DFT results

At the HSE06 (partly with r²SCAN force constants) + T-matrix and Boltzmann transport level, interstitial N in wurtzite BeO (P63mc) (charge -1, no free-carrier scattering, averaged over directions) (remark: the same calculation in r2SCAN missed its lab check on dopants that give free carriers; the defect's scattering is probably a little low) shows a defect concentration at which κ<sub>latt</sub>(300 K) is 10% below its defect-free value of 6.2e+18 cm^-3 and a defect concentration at which κ<sub>latt</sub>(300 K) is 50% below its defect-free value of 7e+19 cm^-3. According to r²SCAN + T-matrix and Boltzmann transport, Cu incorporated on the Sn sublattice in tetragonal rutile SnO<sub>2</sub> (charge state -1, 2 unpaired electrons, free-carrier scattering neglected, directionally averaged) (remark: this method missed its lab check on dopants that give free carriers; the defect's scattering is probably a little low; leaves out scattering by the defect's spin or reorientation) has a defect concentration at which κ<sub>latt</sub>(300 K) is 10% below its defect-free value of 6.3e+19 cm^-3 and a defect concentration at which κ<sub>latt</sub>(300 K) is 50% below its defect-free value of 9.7e+20 cm^-3. At the HSE06 (partly with r²SCAN force constants) + T-matrix and Boltzmann transport level, As incorporated on the Zn sublattice in ZnTe (defect charge +1, carrier-phonon scattering not included) (remark: the same calculation in r2SCAN missed its lab check on dopants that give free carriers; the defect's scattering is probably a little low; from a small supercell, whose images affect the defect strongly) shows a defect concentration at which κ<sub>latt</sub>(300 K) is 10% below its defect-free value of 3.4e+18 cm^-3 and a defect concentration at which κ<sub>latt</sub>(300 K) is 50% below its defect-free value of 7.5e+19 cm^-3. At the PBEsol (partly with r²SCAN force constants) + T-matrix and Boltzmann transport level, Ir incorporated on the Ga sublattice in monoclinic Ga<sub>2</sub>O<sub>3</sub> (neutral defect on the octahedrally coordinated Ga site, orientation-averaged) (remark: the same calculation in r2SCAN missed its lab check) shows a defect concentration at which κ<sub>latt</sub>(300 K) is 10% below its defect-free value of 1e+20 cm^-3. At the r²SCAN + T-matrix and Boltzmann transport level, vanadium incorporated on the In sublattice in InN (q = +2, w/o free-carrier scattering, directional avg.) (remark: this method missed its lab check on dopants that give free carriers; the defect's scattering is probably a little low; the change in the bonds probably reaches beyond the atoms calculated) shows a defect concentration at which κ<sub>latt</sub>(300 K) is 10% below its defect-free value of 4.9e+18 cm^-3 and a defect concentration at which κ<sub>latt</sub>(300 K) is 50% below its defect-free value of 9.8e+19 cm^-3. At the r²SCAN + T-matrix and Boltzmann transport level, an Ar interstitial defect in cubic diamond (C) (zero net charge) (remark: this method missed its lab check) shows a defect concentration at which κ<sub>latt</sub>(300 K) is 10% below its defect-free value of 1.5e+18 cm^-3 and a defect concentration at which κ<sub>latt</sub>(300 K) is 50% below its defect-free value of 2e+19 cm^-3. According to PBEsol (partly with r²SCAN force constants) + T-matrix and Boltzmann transport, C on O's site in alpha-Al2O3 (R-3c) (neutral, 2 unpaired electrons, averaged over directions) (remark: the same calculation in r2SCAN missed its lab check; leaves out scattering by the defect's spin or reorientation) has a defect concentration at which κ<sub>latt</sub>(300 K) is 10% below its defect-free value of 1.7e+20 cm^-3. According to r²SCAN + T-matrix and Boltzmann transport, an As interstitial defect in baddeleyite-type HfO<sub>2</sub> (q = +3, w/o free-carrier scattering, directional avg.) (remark: this method missed its lab check on dopants that give free carriers; the defect's scattering is probably a little low; the host's anharmonic force constants fit less well than usual) has a defect concentration at which κ<sub>latt</sub>(300 K) is 10% below its defect-free value of 2.5e+19 cm^-3 and a defect concentration at which κ<sub>latt</sub>(300 K) is 50% below its defect-free value of 4e+20 cm^-3. According to HSE06 (partly with r²SCAN force constants) + T-matrix and Boltzmann transport, La on C's site in 4H-SiC (P63mc) (4H polytype, hexagonal (h) C site, charge +3, La relaxed off the site, no free-carrier scattering, averaged over directions) (remark: the same calculation in r2SCAN missed its lab check on dopants that give free carriers; the defect's scattering is probably a little low; from a small supercell, whose images affect the defect strongly) has a defect concentration at which κ<sub>latt</sub>(300 K) is 10% below its defect-free value of 1e+18 cm^-3 and a defect concentration at which κ<sub>latt</sub>(300 K) is 50% below its defect-free value of 1.6e+19 cm^-3. At the r²SCAN + T-matrix and Boltzmann transport level, Ir on Ga's site in zinc-blende GaAs (F-43m) (neutral) (remark: this method missed its lab check; rough, as its electronic state depends on the k-points; rough, as its distortion may be an artifact of one k-point) shows a defect concentration at which κ<sub>latt</sub>(300 K) is 10% below its defect-free value of 1.6e+18 cm^-3 and a defect concentration at which κ<sub>latt</sub>(300 K) is 50% below its defect-free value of 4e+19 cm^-3. At the PBEsol (partly with r²SCAN force constants) + T-matrix and Boltzmann transport level, a Cr interstitial defect in AlN (charge state +3, 3 unpaired electrons, free-carrier scattering neglected, directionally averaged) (remark: the same calculation in r2SCAN missed its lab check on dopants that give free carriers; the defect's scattering is probably a little low; leaves out scattering by the defect's spin or reorientation) shows a defect concentration at which κ<sub>latt</sub>(300 K) is 10% below its defect-free value of 4.3e+18 cm^-3 and a defect concentration at which κ<sub>latt</sub>(300 K) is 50% below its defect-free value of 5.7e+19 cm^-3. According to PBEsol (partly with r²SCAN force constants) + T-matrix and Boltzmann transport, a Ru interstitial defect in Si (neutral charge state, spin magnetic moment 2 μ<sub>B</sub>) (remark: the same calculation in r2SCAN missed its lab check; leaves out scattering by the defect's spin or reorientation; from a small supercell, whose images affect the defect strongly) has a defect concentration at which κ<sub>latt</sub>(300 K) is 10% below its defect-free value of 3e+18 cm^-3 and a defect concentration at which κ<sub>latt</sub>(300 K) is 50% below its defect-free value of 6.4e+19 cm^-3. According to r²SCAN + T-matrix and Boltzmann transport, Pd incorporated on the Zn sublattice in ZnO (charge state +1, 3 unpaired electrons, free-carrier scattering neglected, directionally averaged) (remark: this method missed its lab check on dopants that give free carriers; the defect's scattering is probably a little low; leaves out scattering by the defect's spin or reorientation) has a defect concentration at which κ<sub>latt</sub>(300 K) is 10% below its defect-free value of 1.4e+19 cm^-3 and a defect concentration at which κ<sub>latt</sub>(300 K) is 50% below its defect-free value of 2.8e+20 cm^-3. According to r²SCAN + T-matrix and Boltzmann transport, W incorporated on the Ge sublattice in zincblende Ge<sub>0.5</sub>Si<sub>0.5</sub> (modeled as ordered, charge state q = -2, no phonon scattering by electrons or holes) (remark: this method missed its lab check on dopants that give free carriers; the real, disordered material conducts heat much less well) has a defect concentration at which κ<sub>latt</sub>(300 K) is 10% below its defect-free value of 2e+18 cm^-3 and a defect concentration at which κ<sub>latt</sub>(300 K) is 50% below its defect-free value of 3.5e+19 cm^-3. At the r²SCAN + T-matrix and Boltzmann transport level, Hf incorporated on the Si sublattice in β-Si<sub>3</sub>N<sub>4</sub> (q = -2, w/o free-carrier scattering, directional avg.) (remark: this method missed its lab check on dopants that give free carriers; the defect's scattering is probably a little low; this method makes the pure crystal's conductivity far too high; a defect's relative effect may be much too large) shows a defect concentration at which κ<sub>latt</sub>(300 K) is 10% below its defect-free value of 1.2e+18 cm^-3 and a defect concentration at which κ<sub>latt</sub>(300 K) is 50% below its defect-free value of 1.8e+19 cm^-3. At the PBEsol (partly with r²SCAN force constants) + T-matrix and Boltzmann transport level, Fe on In's site in ZnInGaO4 (R3m) (ordered model, charge +1, 4 unpaired electrons, no free-carrier scattering, averaged over directions) (remark: the same calculation in r2SCAN missed its lab check on dopants that give free carriers; the defect's scattering is probably a little low; leaves out scattering by the defect's spin or reorientation; the change in the bonds probably reaches beyond the atoms calculated; the real, disordered material conducts heat much less well) shows a defect concentration at which κ<sub>latt</sub>(300 K) is 10% below its defect-free value of 2.7e+19 cm^-3 and a defect concentration at which κ<sub>latt</sub>(300 K) is 50% below its defect-free value of 5e+20 cm^-3.